First-principles data

Task: estimate the optB88-vdW//rev-vdW-DF2 result for C2H2/Rh(211) (remark: the same calculation in rev-vdW-DF2 missed its lab check).
Answer: adsorption energy E_ads (negative = bound) -2.98 eV and E_f (vs. CH4(g), H2(g)) 1.45 eV

Task: estimate the rev-vdW-DF2//r2SCAN+rVV10 result for SO2 adsorbate on the (101) surface of α-cristobalite SiO2 bearing 2.4 Me3SiO– and 2.4 OH groups per nm² (associative (non-dissociative) adsorption at 0.61 nm⁻²) (remark: not checked against measurements; distant slab atoms move, so it may depend on the cell's size; one of several forms of this termination; at best metastable, as a reacted form is lower in r2SCAN+rVV10).
Answer: adsorption energy (negative if bound) -0.49 eV

Q: What does RPBE-D3//r2SCAN+rVV10 give for EtOH adsorbed on amorphous HfO2 with 6.7 OH per nm² (associative (non-dissociative) adsorption at 0.84 nm⁻²) (remark: not checked against measurements; one small patch, and a learned potential made the glass)?
A: The adsorption energy (negative if bound) is -0.94 eV.

Task: estimate the HSE06-D3//r2SCAN+rVV10 result for HF on GaN(0001) terminated by a 3:1 mix of OH and H2O on the top Ga atoms (associative (non-dissociative) adsorption at 0.95 nm⁻²) (remark: not checked against measurements; the slab has an unscreened polarization field; the surface is metastable, as it has a lower form).
Answer: adsorption energy (negative if bound) -0.90 eV

Task: estimate the r2SCAN+rVV10//rev-vdW-DF2 result for Al/Sc-terminated Al3Sc(111) with adsorbed cyclo-CH2CH2CH2CHCH (remark: the same calculation in rev-vdW-DF2 missed its lab check).
Answer: adsorption energy E_ads (negative = bound) -0.96 eV and E_f (vs. CH4(g), H2(g)) 4.46 eV

Task: estimate the rev-vdW-DF2//r2SCAN+rVV10 result for SiH4 on the clean SrO-terminated tetragonal SrTiO3(001) surface (associative (non-dissociative) adsorption at 0.83 nm⁻²) (remark: not checked against measurements; the real surface's reconstruction is left out).
Answer: adsorption energy (negative if bound) -1.06 eV

Q: What does HSE06-D3//r2SCAN+rVV10 give for RuCp2 adsorbed on Si(100)-(2×1), with one NH2 and one H on each dimer, and every NH2 on the same side of the row (coverage 0.85 per nm², intact) (remark: not checked against measurements)?
A: The adsorption energy (negative if bound) is -0.70 eV.

Q: What does rev-vdW-DF2 give for CH3OH(ads) on TiN(100) with N/Ti termination (remark: this method missed its lab check)?
A: The adsorption energy E_ads (negative = bound) is -0.73 eV and the ΔE_form with CH4, H2O and H2 gases as the energy reference is 0.44 eV.

Task: estimate the rev-vdW-DF2 result for CH3 on Ir(111) with 13.6 preadsorbed F atoms per nm² (surface cell area 1.03 nm²) (remark: this method missed its lab check on clean surfaces).
Answer: adsorption energy E_ads (negative = bound) -2.49 eV and change in adsorbate binding energy from the clean surface (positive = weakened, negative = strengthened) -0.27 eV

Q: What does ωB97M-V//r2SCAN+rVV10 give for MoF6/chlorinated rutile-TiO2(110) (Cl_t 2.6 nm⁻², Cl_br 2.6 nm⁻²) (associative (non-dissociative) adsorption at 0.87 nm⁻²) (remark: not checked against measurements; depends on the slab's thickness)?
A: The adsorption energy (negative if bound) is -0.82 eV.

Task: estimate the optB88-vdW//rev-vdW-DF2 result for HiPr-amd adsorbed on Ni-terminated δ-Ni2Si(100) (axes b < a < c) (HiPr-amd: N,N'-diisopropylacetamidine) (remark: the same calculation in rev-vdW-DF2 missed its lab check).
Answer: adsorption energy E_ads (negative = bound) -2.09 eV and ΔE_form with CH4, NH3 and H2 gases as the energy reference 4.54 eV

Task: estimate the optB88-vdW//rev-vdW-DF2 result for MoCl4 on Mo(110) with 5.3 preadsorbed H atoms per nm² (surface cell area 1.12 nm²) (remark: the same calculation in rev-vdW-DF2 missed its lab check on clean surfaces; it may split as it lands).
Answer: adsorption energy E_ads (negative = bound) -5.63 eV

Task: estimate the rev-vdW-DF2 result for AlH3(N(CH3)3)* on Ru(0001) (remark: this method missed its lab check).
Answer: adsorption energy E_ads (negative = bound) -4.16 eV and formation energy relative to Al(s), CH4(g), NH3(g) and H2(g) -1.56 eV

Task: estimate the rev-vdW-DF2 result for BCl2 adsorbed on the bare (111) facet of Cu (associative (non-dissociative) adsorption at 1.14 nm⁻²) (remark: the same calculation in r2SCAN+rVV10 missed its lab check).
Answer: adsorption energy (negative if bound) -2.43 eV

Q: What does rev-vdW-DF2 give for AsH3 adsorbed on the bare (111) facet of Pt (associative (non-dissociative) adsorption at 0.94 nm⁻²) (remark: the same calculation in r2SCAN+rVV10 missed its lab check; at best metastable, as a reacted form is lower in r2SCAN+rVV10)?
A: The adsorption energy (negative if bound) is -1.33 eV.

Task: estimate the RPBE-D3//r2SCAN+rVV10 result for GeMe4 adsorbed on hydroxylated α-Al2O3(0001), with 15.3 bridging OH per nm² (associative (non-dissociative) adsorption at 0.73 nm⁻²) (remark: not checked against measurements).
Answer: adsorption energy (negative if bound) -0.53 eV